First-principles data

r²SCAN+rVV10 run on α-cristobalite SiO2(101) with a single-silanol density of 4.9 nm⁻², band of the torsion of OH bonded to Si (the lower in wavenumber of 2 such; one mode per cell) at the reacting site after the step O-H* + SiMe3(NEt2) → O-SiMe2(NEt2)* + CH4, 1.6 nm² cell (remark: the product may have lower forms; less sure, as it couples to atoms that were held) finished: fraction of the band's vibrational character from the assigned motion = 80 %